{"formula": "AgCNO", "sg": "P21/m", "case": "at 1.5 GPa", "xc": "HSE06+D3", "me* [m_0]": 1.67}
{"formula": "M-Nb2O5", "case": "under uniaxial strain of -1% in the [110] direction", "expt.": "Nb2O5 (α): electron mass = 4 m_e (oxygen-deficient, n-type, Seebeck effect)", "xc": "GGA-PBEsol", "me* [m_0]": 0.49}
{"formula": "C4H10N4Te2", "sg": "P-1", "case": "at 4 GPa", "xc": "r2SCAN+D3(BJ)-ATM", "me* [m_0]": 2.16}
{"formula": "Cu3KRb2Sb2", "sg": "R-3m", "xc": "GGA-PBEsol", "me* [m_0]": 0.42}
{"formula": "HfLa2MgO6", "sg": "R-3", "case": "using the MgLa2GeO6 cell parameters", "xc": "r²SCAN", "me* [m_0]": 1.92}
{"formula": "C3H6S", "sg": "P21/c", "xc": "rVV10", "remark": "doubtful", "me* [m_0]": 4.95}
{"formula": "CdPbSe4Zn", "sg": "I-4", "xc": "TPSS", "me* [m_0]": 0.08}
{"formula": "C10H4Br4N2", "sg": "Cc", "xc": "r2SCAN-L", "me* [m_0]": 3.71}
{"formula": "CdHgMgS3", "sg": "C2221", "xc": "r2SCAN+rVV10", "me* [m_0]": 0.17}
{"formula": "Cu4I3Cl", "sg": "P-43m", "case": "-0.5% biaxial strain in the (001) plane", "xc": "optB88-vdW", "me* [m_0]": 0.17}
{"formula": "BMg3N3", "sg": "P4/mmm", "xc": "MS1", "me* [m_0]": 0.29}
{"formula": "As4S3Te3", "sg": "Cm", "case": "under biaxial strain of +1.2% in the (001) plane", "xc": "r2SCAN+D4", "remark": "doubtful", "me* [m_0]": 0.28}
{"formula": "Ag3AuCd2O8", "sg": "P-1", "case": "-3.6% biaxial strain in (010), no Poisson relaxation", "xc": "GGA-PBEsol", "me* [m_0]": 2.54}
{"formula": "Lu3O6Y", "sg": "R-3", "case": "using the Lu3ScO6 cell parameters", "xc": "GGA-PBEsol", "me* [m_0]": 0.43}
{"formula": "C5H13N3O3", "sg": "P-1", "case": "under biaxial strain of +1% in the (001) plane", "xc": "rev-vdW-DF2", "remark": "doubtful", "me* [m_0]": 6.33}
{"formula": "rhombohedral LaAlO3", "sg": "R-3c", "xc": "r²SCAN", "me* [m_0]": 0.71}
{"formula": "Ca2O8SnTi2", "sg": "C2/m", "case": "under uniaxial strain of -1.5% in the [001] direction", "xc": "HSE", "remark": "doubtful", "me* [m_0]": 2.00}
{"formula": "C6H4BrNO2", "sg": "P1", "case": "at 2 GPa", "xc": "HSE06+D3(BJ)", "me* [m_0]": 2.90}
{"formula": "SSeZn2", "sg": "R3m", "case": "at 3 GPa", "xc": "GGA-PBEsol", "me* [m_0]": 0.14}
{"formula": "BaMgTe2", "sg": "P4/mmm", "xc": "HSE", "me* [m_0]": 0.19}
{"formula": "Cl4H2Sn2", "sg": "P21/c", "case": "at 0.5 GPa", "xc": "DFT-LDA", "remark": "doubtful", "me* [m_0]": 1.40}
{"formula": "BrH4P", "sg": "P4/nmm", "xc": "GLLB-SC", "me* [m_0]": 0.50}
{"formula": "C10H10Cl2ZnN6O2", "sg": "P-1", "xc": "r2SCAN+D3(BJ)", "remark": "doubtful", "me* [m_0]": 4.59}
{"formula": "C3Se2", "sg": "Cmce", "case": "on the lattice of C3S2", "xc": "r²SCAN", "remark": "doubtful", "me* [m_0]": 0.97}
{"formula": "C5H12Cl2N4OZn", "sg": "P-1", "case": "at 1.5 GPa", "xc": "r2SCAN+D3(BJ)", "remark": "doubtful: two programs disagree under rVV10", "me* [m_0]": 3.00}
{"formula": "B2 OSr", "case": "at 5 GPa", "expt.": "OSr (Fm-3m) at ambient pressure: electron mass = 0.77 m_e (polaron, Hall mobility)", "xc": "GGA-PBEsol", "me* [m_0]": 0.47}
{"formula": "monoclinic AlNbO4", "sg": "C2/m", "case": "under uniaxial strain of +1.6% in the [010] direction", "xc": "r²SCAN", "remark": "doubtful", "me* [m_0]": 1.33}
{"formula": "At2Ca", "sg": "P-3m1", "case": "under biaxial strain of +2% in the (0001) plane", "xc": "MS1", "me* [m_0]": 0.23}
{"formula": "BaClS", "sg": "C2/m", "xc": "GLLB-SC", "me* [m_0]": 1.04}
{"formula": "Bi2GeSb2Te7", "sg": "P-3m1", "xc": "r²SCAN", "me* [m_0]": 0.18}
{"formula": "IrAuS4", "sg": "P2/m", "case": "+2.25% biaxial strain in the (001) plane", "xc": "GGA-PBEsol", "me* [m_0]": 0.42}
{"formula": "Ba2S3Sr", "sg": "P-3m1", "xc": "PBEsol+D3(BJ)", "me* [m_0]": 0.39}